Task: estimate the PET-OMat-S (machine-learned potential) result for ThTeF2 (Pmmn, No. 59) (-1.6% uniaxial strain along [001]).
Answer: mean atomic volume 20 A^3/atom